| formula | space group | system | theory | basal-plane resistivity due to electron-phonon scattering at 300 K [μΩ-cm] | phonon-limited resistivity along the c axis at 300 K [μΩ-cm] | electron-phonon coupling parameter | electron mean free path λ (300 K) [nm] | experiment |
|---|---|---|---|---|---|---|---|---|
| TiAl | #141 | - | DFT (r2SCAN) | 28.89 | 21.80 | 0.189 | 9.160 | TiAl (phase not stated): resistivity 48.5 μΩ cm (fused sample) |
| CaGe₂ | #166 | cell parameters taken from CaSi₂ | DFT (PBEsol) | 52.26 | 26.75 | 0.180 | 12.61 | - |